Computed values

RPBE//r2SCAN+rVV10 predicts that the reaction Ti(NMe2)4 → Ti(NMe2)3* + NMe2* (dissociative adsorption) on (0001) face of ruthenium with 0.25 monolayer of atomic oxygen in a (2×2) superstructure on threefold hcp sites (1.01 nm² cell) (remark: not checked against measurements; other bonds change too) has an E_rxn (product vs. separated reactants) of 1.26 eV.
RPBE//rev-vdW-DF2 predicts that *MoBr2 → *MoBr + *Br over Mo(110) (remark: this method puts whole depositions too far uphill) has a ΔE of reaction with adsorbates at infinite separation of -0.02 eV.
optB88-vdW//rev-vdW-DF2 predicts that the reaction MoF6* + SiH3* → MoF5* + SiH3F* on Si-terminated tetragonal MoSi2(112) (remark: this method puts whole depositions too far uphill) has a ΔE of reaction with adsorbates at infinite separation of -0.03 eV.
r2SCAN+rVV10//rev-vdW-DF2 predicts that Al(CH3CH(CH2)CH3)Br(ad) dissociation to AlBr(ad) + CH3CH(CH2)CH3(ad) over Al3Ta(110) with Al termination (remark: this method puts whole depositions too far uphill; the surface itself rearranges) has a ΔE of reaction with adsorbates at infinite separation of 0.82 eV.